Calculated properties

crystal	space group	functional	heat of formation [eV atom⁻¹]
HfZrNi	Fmmm	r²SCAN	-0.3
CsNbMoO6	Ima2, #46	r²SCAN	-2.5
ordered LaI1.5Cl1.5	P-6, #174	HSE06+D3	-2.3
Ni2AlSi3	Pn-3m, #224	r²SCAN	-0.5
Sn2OClF	Cmme, #67	r2SCAN+rVV10	-1.7
RbLi4Sb4	Immm, #71	r2SCAN+rVV10	-0.5
CsMgAs	P4/nmm, #129	r2SCAN+rVV10	-0.9
GaPH2Br2	C2221	r²SCAN	-0.5